- Nb6Mo5Rh in #71, (001) facet, film thickness 6.8 Å: DFT (PBEsol) mean density of states in a window of roughly ±0.2 eV centred on E_F 1.219 states/eV per atom
- MnAlTe4 in #10, two-dimensional structure, 1-layer: rev-vdW-DF2+SOC (remark: doubtful) mean density of states in a window of roughly ±0.2 eV centred on E_F 0.406 states/eV per atom
- CuIn3 in #11, (110) facet, film thickness 10.6 Å: DFT-LDA (remark: doubtful) mean density of states in a window of roughly ±0.2 eV centred on E_F 0.401 states/eV per atom
- LaIrGeN in #129, (100) facet, film thickness 8.1 Å: DFT (r2SCAN) mean density of states in a window of roughly ±0.2 eV centred on E_F 0.248 states/eV per atom
- PtCuAl in #216, (110) facet, film thickness 6.1 Å: vdW-DF3-opt1 mean density of states in a window of roughly ±0.2 eV centred on E_F 0.313 states/eV per atom
- Ti2NbGe6, (001) film, about 14 Å thick ({0001} on the underlying hexagonal axes), with Mo for the outermost Ti: hybrid DFT (HSE06) mean density of states in a window of roughly ±0.2 eV centred on E_F 0.435 states/eV per atom
- ZrTiSn in #189: DFT-LDA mean density of states in a window of roughly ±0.2 eV centred on E_F 0.685 states/eV per atom
- BaZn2InSn, (100) slab, around 9 Å in thickness, indices relative to the ordered structure's axes, outermost In exchanged for Ag: SOGGA mean density of states in a window of roughly ±0.2 eV centred on E_F 0.430 states/eV per atom
- Y2MnGa3 in #194, (10-10) facet, film thickness 4.8 Å: r²SCAN+rVV10 (remark: doubtful) mean density of states in a window of roughly ±0.2 eV centred on E_F 0.427 states/eV per atom
- ScNi2Sb in #194, (11-20) facet, film thickness 10.5 Å: DFT (PBEsol) mean density of states in a window of roughly ±0.2 eV centred on E_F 0.618 states/eV per atom
- Mg5Ni in #123, (110) facet, film thickness 6.6 Å: hybrid DFT (HSE06) (remark: doubtful) mean density of states in a window of roughly ±0.2 eV centred on E_F 0.426 states/eV per atom
- Pt4Sn in #87, (110) facet, film thickness 8.9 Å: r²SCAN+SOC mean density of states in a window of roughly ±0.2 eV centred on E_F 0.726 states/eV per atom
- VNi2Te3 in #11, two-dimensional structure, 2 layers thick: DFT (r2SCAN) mean density of states in a window of roughly ±0.2 eV centred on E_F 0.562 states/eV per atom
- TiVMoCo in #99, (110) facet, film thickness 10.6 Å: DFT-LDA mean density of states in a window of roughly ±0.2 eV centred on E_F 1.123 states/eV per atom
- Pd2Au2AgCu2 in C2/m, (001) surface, 11.8 Å film: optB88-vdW mean density of states in a window of roughly ±0.2 eV centred on E_F 0.317 states/eV per atom
- RhNi3 in #221, (111) facet, film thickness 4.1 Å: PBEsol+SOC mean density of states in a window of roughly ±0.2 eV centred on E_F 1.601 states/eV per atom, maximum local spin moment 0.898 μB, largest absolute orbital contribution to an atom's magnetic moment 0.057 μB
- BiMnSe3 in #11, (010) facet, film thickness 12.7 Å: DFT (r2SCAN) mean density of states in a window of roughly ±0.2 eV centred on E_F 0.307 states/eV per atom, spin polarisation of the electronic states near the Fermi level 76.20 %, maximum local spin moment 3.666 μB
- SrAu2Sn2 in #11, (010) facet, film thickness 6.9 Å: HSEsol mean density of states in a window of roughly ±0.2 eV centred on E_F 0.450 states/eV per atom
- Ta3Nb3Pt2 in #155, (10-10) facet, film thickness 10.5 Å: hybrid DFT (HSE06) mean density of states in a window of roughly ±0.2 eV centred on E_F 0.731 states/eV per atom
- TiRh2Si in #139, (100) facet, film thickness 3.9 Å: DFT (PBEsol) mean density of states in a window of roughly ±0.2 eV centred on E_F 0.951 states/eV per atom
- LaIrSbO in P4/nmm: r²SCAN+D3(BJ)-ATM mean density of states in a window of roughly ±0.2 eV centred on E_F 0.305 states/eV per atom
- Sc2NS in #194, (11-20) facet, film thickness 5.0 Å: hybrid DFT (HSE06) mean density of states in a window of roughly ±0.2 eV centred on E_F 0.514 states/eV per atom
- Ir4Ni in #166, (0001) facet, film thickness 10.7 Å: hybrid DFT (HSE06) mean density of states in a window of roughly ±0.2 eV centred on E_F 0.804 states/eV per atom
- Ba4Sr3Ca2 in #12: DFT (r2SCAN) mean density of states in a window of roughly ±0.2 eV centred on E_F 1.412 states/eV per atom
- TiNi2Al in #225, (110) facet, film thickness 6.2 Å: r²SCAN+rVV10 mean density of states in a window of roughly ±0.2 eV centred on E_F 0.551 states/eV per atom
- BaPdInSn2 in I4mm, (100) surface, 4.8 Å film: DFT-LDA (remark: doubtful) mean density of states in a window of roughly ±0.2 eV centred on E_F 0.531 states/eV per atom
- SrZnSn2 in #11, (010) facet, film thickness 13.5 Å: DFT (r2SCAN) mean density of states in a window of roughly ±0.2 eV centred on E_F 0.303 states/eV per atom
- MgTi4InN2 in P-6m2, (11-20) surface, 4.6 Å film: hybrid DFT (HSE06) mean density of states in a window of roughly ±0.2 eV centred on E_F 0.479 states/eV per atom
- RuRh3, (100) slab, around 8 Å in thickness: DFT (r2SCAN) mean density of states in a window of roughly ±0.2 eV centred on E_F 1.640 states/eV per atom
- CrIr in Pmma, (100) surface, 6.3 Å film: rMS-RPBEl (remark: doubtful) mean density of states in a window of roughly ±0.2 eV centred on E_F 1.022 states/eV per atom, spin polarisation of the electronic states near the Fermi level 1.77 %, maximum local spin moment 2.252 μB
- Sc2SnN, (11-20) film, about 10 Å thick (on the ordered crystal's own axes), with Y for the outermost Sc: vdW-DF3-opt2 mean density of states in a window of roughly ±0.2 eV centred on E_F 0.501 states/eV per atom
- Ti3Fe2Ga in #123: r²SCAN+rVV10 mean density of states in a window of roughly ±0.2 eV centred on E_F 0.546 states/eV per atom